Q: What does ωB97X-D3(BJ) give for the gas-phase reaction Si(CH3)3(OCH3) + Si(NH2)(OSiH3)3 → Si(CH3)3(NH2) + Si(OCH3)(OSiH3)3 (second reactant: a molecular model of an amino group on oxide; surface modeled: silicon oxynitride)?
A: The length of the reacting Si–O bond in the first reactant is 1.66 Å, the Si–O Mayer bond order in the first reactant (reacting bond) is 1.12, the Hirshfeld charge q_Si in reactant 1 is 0.43 e, the length of the reacting Si–N bond in the second reactant is 1.70 Å, the Mayer bond order in reactant 2 of the Si–N bond involved in the reaction is 1.31 and the partial atomic charge (Hirshfeld) on the reacting silicon of the second reactant is 0.58 e.

Task: estimate the B3LYP-D4/C-PCM result for the sixth transition state in the aqueous cleavage of the Si-O bond of Si(NH2)2(OH)-OSiH3 (a cluster model of silicon oxynitride) by HF with H3O⁺ (3 further explicit waters, etchant at 1 mol/L, its parts already together, associative path; at this point: Si-O breaks).
Answer: length of the Si–O bond to the leaving group 2.794 Å and imag. freq. (abs. value) 72 cm⁻¹

Q: What does B3LYP-D4/C-PCM give for the second transition state in the aqueous cleavage of the Si-O bond of Si(OH)2-O in the ring Si(OH)2O(SiH2O)4 (a cluster model of SiO2) by HF (3 further explicit waters, etchant at 1 mol/L, associative path; at this point: Si-O breaks and H transfer)?
A: The length of the Si–O bond to the leaving group is 1.904 Å and the imag. freq. (abs. value) is 544 cm⁻¹.

Task: estimate the B3LYP-D4/C-PCM result for the third transition state in the aqueous cleavage of the Si-O bond of SiF3-OSi(OH)F2 (a cluster model of SiO2) by HF2⁻ (3 further explicit waters, etchant at 1 mol/L, associative path; at this point: Si-O breaks and H transfer).
Answer: length of the Si–O bond to the leaving group 3.094 Å and imag. freq. (abs. value) 46 cm⁻¹

Task: estimate the B3LYP-D4/C-PCM result for the second transition state in the aqueous cleavage of the Si-O bond of Si(OH)-O at a corner of the cube Si8O12, whose other corners bear H (a cluster model of SiO2) by HF with H3O⁺ (3 further explicit waters, etchant at 1 mol/L, its parts already together, associative path; at this point: H transfer).
Answer: length of the Si–O bond to the leaving group 1.669 Å and imag. freq. (abs. value) 382 cm⁻¹

Q: What does B3LYP-D4/C-PCM give for the second intermediate in the aqueous cleavage of the Si-O bond of Si(OSiH3)2F-OSiH3 (a cluster model of SiO2) by H2O2 (keeping its O-O bond) (3 further explicit waters, etchant at 1 mol/L, associative path; at this point: adduct)?
A: The length of the Si–O bond to the leaving group is 1.860 Å.

Task: estimate the B3LYP-D4/C-PCM result for the first transition state in the aqueous cleavage of the Si-O bond of Si(OH)2-O in the ring Si(OH)2O(SiH2O)3 (a cluster model of SiO2) by HF2⁻ (3 further explicit waters, etchant at 1 mol/L, associative path; at this point: Si-F forms).
Answer: length of the Si–O bond to the leaving group 1.642 Å, imag. freq. (abs. value) 141 cm⁻¹, d(Si–F) of the forming bond 2.232 Å and angle between the forming bond and the leaving-group bond 80 °

Task: estimate the B3LYP-D4/C-PCM result for the first intermediate in the aqueous cleavage of the Si-O bond of Si(OSiH3)2(OH)-OH (a cluster model of SiO2) by HF (3 further explicit waters, etchant at 1 mol/L, associative path; at this point: adduct).
Answer: length of the Si–O bond to the leaving group 1.686 Å, interatomic distance between Si and F in the new bond 1.746 Å and angle of the new bond relative to the bond to the leaving group 90 °

Q: What does B3LYP-D4/C-PCM give for the first transition state in the aqueous cleavage of the Si-O bond of Si(OH)-O at a corner of the prism Si6O9, on the edge between its two triangles, whose other corners bear H (a cluster model of SiO2) by F⁻ (3 further explicit waters, etchant at 1 mol/L, associative path; at this point: Si-F forms)?
A: The length of the Si–O bond to the leaving group is 1.642 Å, the imag. freq. (abs. value) is 158 cm⁻¹, the d(Si–F) of the forming bond is 2.348 Å and the angle between the forming bond and the leaving-group bond is 82 °.

Q: What does B3LYP-D4/C-PCM give for the first intermediate in the aqueous cleavage of the Si-O bond of Si(OH)F2-OSiH3 (a cluster model of SiO2) by H2O2 (keeping its O-O bond) (3 further explicit waters, etchant at 1 mol/L, associative path; at this point: adduct)?
A: The length of the Si–O bond to the leaving group is 1.652 Å.

Q: What does B3LYP-D4/C-PCM give for the first transition state in the aqueous cleavage of the Si-O bond of Si(OSi(OH)3)(OH)2-OSi(OH)3 (a cluster model of SiO2) by HF (3 further explicit waters, etchant at 1 mol/L, associative path; at this point: Si-F forms)?
A: The length of the Si–O bond to the leaving group is 1.651 Å, the imag. freq. (abs. value) is 162 cm⁻¹, the d(Si–F) of the forming bond is 2.163 Å and the angle between the forming bond and the leaving-group bond is 82 °.

Task: estimate the B3LYP-D4/C-PCM result for the fourth intermediate in the aqueous cleavage of the Si-O bond of Si(OH)F2-OSiH3 (a cluster model of SiO2) by two HF (3 further explicit waters, etchant at 1 mol/L, its parts already together, associative path; at this point: adduct).
Answer: length of the Si–O bond to the leaving group 1.778 Å

Task: estimate the ωB97X-D3(BJ) result for the transition state of the gas-phase reaction Si(CH3)3(NHSi(CH3)3) + HOSiH2OSiH2OH → Si(CH3)3(OSiH2OSiH2OH) + Si(CH3)3(NH2) (singlet path; path: proton relay through the neighboring OH; second reactant: a molecular model of a pair of neighbouring silanols; surface modeled: silica).
Answer: bond-forming Si···O distance 2.65 Å, Mayer bond order between the bond-forming Si and O atoms 0.10, bond-forming H···N distance 1.04 Å, Mayer bond order between the bond-forming H and N atoms 0.83, bond-forming H···O distance 1.07 Å and Mayer bond order between the bond-forming H and O atoms 0.69

Q: What does B3LYP-D4/C-PCM give for the second TS in the Si-O bond-breaking reaction of the SiO₂ model cluster Si(OH)₂F-OSi(OH)₃ with OH⁻(aq) (2 further explicit waters, etchant at 1 mol/L, associative path; at this point: Si-O breaks)?
A: The length of the Si–O bond to the leaving group is 2.336 Å and the imag. freq. (abs. value) is 128 cm⁻¹.

Q: What does B3LYP-D4/C-PCM give for the first transition state in the aqueous cleavage of the Si-O bond of Si(OSiH3)2(CH3)-OSiH3 (a cluster model of a low-k organosilicate) by OH⁻ (3 further explicit waters, etchant at 1 mol/L, associative path; at this point: Si-O forms)?
A: The length of the Si–O bond to the leaving group is 1.654 Å, the imag. freq. (abs. value) is 137 cm⁻¹, the d(Si–O) of the forming bond is 2.401 Å and the angle between the forming bond and the leaving-group bond is 82 °.

Task: estimate the B3LYP-D4/C-PCM result for the second intermediate in the aqueous cleavage of the Si-O bond of Si(OH)3-OB(OH)3⁻ (a cluster model of borosilicate glass) by H3PO4 (3 further explicit waters, etchant at 1 mol/L, associative path; at this point: adduct).
Answer: length of the Si–O bond to the leaving group 1.915 Å

Task: estimate the B3LYP-D4/C-PCM result for aqueous Si(OSi(OH)3)2F-OSi(OH)3 (before any attack on the bond shown by the dash).
Answer: length of the Si–O bond to the leaving group 1.612 Å

Q: What does B3LYP-D4/C-PCM give for the first intermediate in the aqueous cleavage of the Si-O bond of SiF3-OSiH3 (a cluster model of SiO2) by water (helped by NH3) (3 further explicit waters, etchant at 1 mol/L, associative path; at this point: adduct)?
A: The length of the Si–O bond to the leaving group is 1.647 Å.

Task: estimate the B3LYP-D4/C-PCM result for the intermediate in the aqueous cleavage of the Si-O bond of Si(OH)2-O in the ring Si(OH)2O(SiH2O)2 (a cluster model of strained SiO2) by HF2⁻ (3 further explicit waters, etchant at 1 mol/L, associative path; at this point: adduct).
Answer: length of the Si–O bond to the leaving group 1.787 Å, interatomic distance between Si and F in the new bond 1.719 Å and angle of the new bond relative to the bond to the leaving group 176 °

Task: estimate the B3LYP-D4/C-PCM result for the first transition state in the aqueous cleavage of the Si-O bond of Si(OH)2F-OSi(OH)3 (a cluster model of SiO2) by OH⁻ (2 further explicit waters, etchant at 1 mol/L, associative path; at this point: Si-O forms and H transfer).
Answer: length of the Si–O bond to the leaving group 1.651 Å, imag. freq. (abs. value) 351 cm⁻¹, d(Si–O) of the forming bond 1.984 Å and angle between the forming bond and the leaving-group bond 87 °

Q: What does B3LYP-D4/C-PCM give for the second intermediate in Si–O bond cleavage of Si(OSiH₃)F₂-OSiH₃ (SiO₂ cluster model) by HCl in water (3 further explicit waters, etchant at 1 mol/L, its parts already together, associative path; at this point: adduct)?
A: The length of the Si–O bond to the leaving group is 1.860 Å, the interatomic distance between Si and Cl in the new bond is 2.235 Å and the angle of the new bond relative to the bond to the leaving group is 91 °.

Q: What does B3LYP-D4/C-PCM give for the second intermediate in Si–O bond cleavage of Si(OH)₃-OSiH₃ (SiO₂ cluster model) by HF in water (3 further explicit waters, etchant at 1 mol/L, associative path; at this point: adduct)?
A: The length of the Si–O bond to the leaving group is 1.880 Å, the interatomic distance between Si and F in the new bond is 1.701 Å and the angle of the new bond relative to the bond to the leaving group is 178 °.

Task: estimate the B3LYP-D4/C-PCM result for the second transition state in the aqueous cleavage of the Si-O bond of Si(OSiH3)F2-OSiH3 (a cluster model of SiO2) by water (helped by NH3) (3 further explicit waters, etchant at 1 mol/L, associative path; at this point: Si-O breaks).
Answer: length of the Si–O bond to the leaving group 2.405 Å and imag. freq. (abs. value) 84 cm⁻¹

Q: What does B3LYP-D4/C-PCM give for the first transition state in the aqueous cleavage of the Si-O bond of Si(CH3)3-OSiH3 (a cluster model of a low-k organosilicate) by acetic acid (3 further explicit waters, etchant at 1 mol/L, associative path; at this point: Si-O forms)?
A: The length of the Si–O bond to the leaving group is 1.835 Å, the imag. freq. (abs. value) is 51 cm⁻¹, the d(Si–O) of the forming bond is 2.183 Å and the angle between the forming bond and the leaving-group bond is 173 °.